Calculated properties

1. Hf$_{2}$TiO$_{6}$ in No. 136: Meep, on r²SCAN with the gap of HSE06 metalens zone efficiency at 532 nm 39 %
2. TiGe2O6 in P42/mnm: DFT-r2SCAN E$_{form}$ -2.29 eV per atom
3. Na4CdP2 in Cc, carriers: electrons: DFT-HSE06 HSE06 minimum same-k energy spacing from the lowest conduction band to the next near the conduction band minimum (up to 5 eV) 0.87 eV
4. Ta$_{3}$V$_{3}$C in No. 227: fully quasi-harmonic phonons in HSE06 (with r²SCAN's k-mesh correction) average linear thermal expansion coefficient at 300 K (HSE06, full QHA) 3.7 ppm/°C
5. Ge2Po3O10 in P-1: HSE06, of the electrons alone, at long wavelengths Δn 0.174, index of refraction 2.217
6. Al$_{2}$GeTe in No. 122: r²SCAN+rVV10, quasi-harmonic to first order thermal expansion coefficient along the c axis at 300 K calculated with r2SCAN 4.9 ppm/°C
7. Ti$_{2}$TaNbO$_{8}$ in No. 1: HSE06, on the structure from r²SCAN+U electronic part of the relative permittivity (ε$_{el}$) 5.15
8. (0 1 0)-oriented LiMnIr$_{6}$ surface in No. 47: DFT-r2SCAN work function 3.03 eV
9. Sr$_{3}$V$_{2}$WO$_{9}$ in No. 123: DFT-r2SCAN photon-energy span of the optically clear window above the lowest-lying plasmon mode 0.25 eV, CIE 1976 a,b chroma 22, L* 46, CIELAB a* -5, b* 21, smallest principal plasma frequency ħω_p 2.36 eV
10. KCu3S2 in R-3m: r²SCAN+rVV10 crystallographic density D$_{x}$ 3.44 g/cm^3, energy relative to the most stable decomposition products 49 meV atom⁻¹, cohesive energy 3.78 eV per atom [measured: KCu3S2 (CsAg3S2 type, C2/m): density 4.46 g/cm³ (X-ray density, X-ray diffraction)]
11. YGaGe in No. 63: DFT-r2SCAN elastic shear modulus 45 GPa, Young's modulus (Y) 114 GPa
12. NiMoO$_{4}$ in No. 63: r²SCAN+U average volume per atom 12.7 A^3/atom
13. Ga2GeO5 in Pnma: DFT-r2SCAN crystallographic density D$_{x}$ 5.10 g/cm^3, energy relative to the most stable decomposition products 33 meV atom⁻¹, cohesive energy 4.92 eV per atom [measured: Ga2GeO5 (Pnnm): density 4.98 g/cm³]
14. FeRu$_{5}$B$_{12}$ in No. 189: DFT-PBEsol crystallographic density D$_{x}$ 7.45 g/cm^3, energy relative to the most stable decomposition products 20 meV atom⁻¹, DOS at E$_{F}$ 0.32 per eV per atom
15. KNa$_{2}$AlF$_{6}$ in No. 146: r²SCAN, of the electrons alone, at long wavelengths Δn 0.000, index of refraction 1.373
16. BaLa$_{2}$MnSe$_{5}$ in No. 140: DFT-r2SCAN highest magnetic moment on any atom 4.11 μB, magnetic polarization J 0.00 T, energy of the lowest non-ferromagnetic order relative to the ferromagnetic state -20 meV per magnetic atom
17. Tl$_{2}$Si$_{2}$O$_{5}$ in No. 225: DFT-HSE06 calculated lowest direct bandgap 3.92 eV, bandgap calculated with spin–orbit coupling (SOC) 3.82 eV
18. Ba$_{2}$Sn$_{4}$Te$_{5}$S in No. 164: r²SCAN+rVV10 calculated lowest direct bandgap 0.59 eV
19. Sr$_{2}$AuBi in No. 225, temperature: 600, bands: hse06, carriers: electrons, doping: 19: AMSET without the carriers' screening of phonons (r²SCAN's bands fitted to HSE06's, with spin-orbit coupling) POP share of the total electron scattering rate at 600 K (pure crystal) 89 %, intrinsic electron–polar-phonon scattering rate at 600 K 38.9 per ps, thermoelectric power from AMSET for 10¹⁹ electrons/cm³ at 600 K -379 uV/K
20. BaSrO$_{2}$ in No. 227: DFT-HSE06 calculated lowest direct bandgap 3.84 eV
21. Ti$_{3}$AlN in No. 63: DFT-r2SCAN elastic shear modulus 111 GPa, Young's modulus (Y) 268 GPa
22. Ba4SrRh2Pd2Ge4H5F in Imm2: r²SCAN, from the Fermi surface mean plasma energy ħω_p 2.51 eV
23. PdPtCu$_{6}$ in No. 225, spin-orbit: if heavy: the Boltzmann equation for a metal (r²SCAN, scaled by Ziman's formula, with PBEsol's spin-orbit correction) ρ$_{ph}$(77 K) from Ziman's formula (r2SCAN, with any SOC correction) 0.66 micro-ohm cm
24. CdGa2SiN4 in Pmn21: r²SCAN+rVV10 elastic shear modulus 103 GPa, Young's modulus (Y) 263 GPa
25. Pb$_{2}$UO$_{2}$(PO$_{4}$)$_{2}$ in No. 2: AMSET without the carriers' screening of phonons (r²SCAN's bands fitted to HSE06's, with spin-orbit coupling) n-type carrier mobility at 900 K computed with AMSET 0.0 cm2/V·s, peak n-type thermoelectric power factor S²σ at 900 K from AMSET 0.0 μW/(cm K²), thermoelectric power from AMSET for 10¹⁹ electrons/cm³ at 900 K -641 uV/K, ZT at optimal n-type doping (T = 900 K, assumed κ$_{L}$) 0.00, second-best-axis μ$_{n}$ at 900 K computed with AMSET 0.0 cm2/V·s, intrinsic electron–polar-phonon scattering rate at 900 K 1742.3 per ps
26. Cu$_{2}$CoO$_{2}$(BO$_{3}$) ludwigite: r²SCAN+U bulk modulus K 162 GPa
27. HfZrO$_{4}$ in No. 115: DFT-r2SCAN static k value 75.2 [measured: Hf0.5Zr0.5O2 (alloy, Pca21): static permittivity 33.66 (at 100 kHz, 12 nm ALD ferroelectric film between TiN electrodes, annealed at 500 °C, from butterfly-shaped voltage sweep, capacitance-voltage)]
28. (0 1 3)-oriented Mo$_{3}$C$_{2}$ surface in No. 70: DFT-r2SCAN work function 4.27 eV
29. Zn2SiF6 in Pa-3: DFT-HSE06 absolute Raman efficiency of the dominant line above 50 cm⁻¹ at the HSE06 level 59.8 10⁻⁹ per cm and steradian, HSE06-calculated total Raman efficiency S$_{tot}$ for shifts above 50 cm⁻¹ without LO lines 186.6 10⁻⁹ per cm and steradian, strongest-peak-to-total Raman area ratio A$_{peak}$/A$_{total}$ (HSE06) 32 %, highest zone-centre vibrational wavenumber from HSE06, excluding the LO shift 742 cm-1
30. TlPb in No. 194: DFT-r2SCAN average volume per atom 30.6 A^3/atom
31. AlB2-type TaB$_{2}$ in No. 191, spin-orbit: if heavy: the Boltzmann equation for a metal (r²SCAN, scaled by Ziman's formula, with PBEsol's spin-orbit correction) ρ$_{ph}$(77 K) from Ziman's formula (r2SCAN, with any SOC correction) 2.01 micro-ohm cm
32. orthorhombic ZnGeN$_{2}$ in No. 33: r²SCAN+rVV10 E$_{form}$ -0.40 eV per atom